DFT results

Q: What does LDA give for rock-salt PbS?
A: The lattice constant a is 5.852 Å, the crystal density is 7.932 g/cm^3, the nearest-neighbor distance averaged over all atoms is 2.926 Å and the shortest nearest-neighbor distance is 2.926 Å.
Experimentally, it has a = 5.936 Å (cubic, 299 K) and a density of 7.6 g/cm³ (galena).

Q: What does r²SCAN give for LiCu3 (I4/mmm) (remark: doubtful)?
A: The DOS near E_F (about ±0.4 eV) is 0.307 states/eV per atom.

Q: What does rev-vdW-DF2 give for a Si-for-P substitution (SiP) in BP (P63/mmc, No. 194) (1 in every 18 substituted)?
A: The computed E_gap (HOMO-LUMO) is 0.000 eV.

Task: estimate the PET-OMat-S (machine-learned potential) result for a neutral Cu-on-S antisite (next to 1 Al and 3 Cr) in CuAlCr4S8 (I-4m2) (28-atom cell, from the pure elements).
Answer: formation enthalpy 3.80 eV

Q: What does r²SCAN give for Tl3AsSe2S (Cm, No. 8)?
A: The V/N is 29.4 A^3/atom.

Task: estimate the HSE06@PBE result for the (010) surface plane of Ga4P2AsSb (Cm, No. 8) (8.0 Å thick film).
Answer: VBM depth below vacuum 5.36 eV

Task: estimate the MS2 result for Co4Sb3AsS4 (R3, No. 146) (remark: doubtful: it includes the strain energy of another functional's geometry).
Answer: E_f -0.50 eV per atom

Q: What does MACE-MPA-0 (machine-learned potential) give for an As-for-Te substitution (AsTe) (next to 3 Mo) in WMoTe4 (P-6m2, No. 187) (1 in every 16 substituted) (remark: doubtful: it includes the strain energy of another functional's geometry)?
A: The substitutional energy is 0.72 eV.

Q: What does r²SCAN give for GeSc2Te4 (I-4m2, No. 119)?
A: The E_f is -0.94 eV per atom.

Task: estimate the GGA-PBE result for HfGeO4 (P2/c).
Answer: θ_D from the mean sound velocity 397.7 K

Q: What does LDA give for a sheet of BN (P-6m2) (2 layers) (remark: doubtful)?
A: The conduction-band effective mass is 0.49 m_e.

Task: estimate the LDA result for a Pt-for-Au substitution (PtAu) in A15 Ti3Au (1 in every 8 substituted) (remark: doubtful: it includes the strain energy of another functional's geometry).
Answer: substitutional energy -1.05 eV